Computed values

r²SCAN run on amorphous InGaZnO4 (cooled at 3 K/ps), O atom (bonded to 1 In and 3 Zn; 3.30 Å from the defect) at an O vacancy (charge 0; the missing O was bonded to 1 Ga and 3 Zn; nearest metals Ga at 1.6 Å, Zn at 1.8 Å, Zn at 1.8 Å, Zn at 3.1 Å and Ga at 3.4 Å) (remark: such values missed their lab check; a learned potential made the glass) finished: oxygen-17 quadrupolar coupling C_Q = 2.17 MHz, EFG asymmetry parameter η = 0.66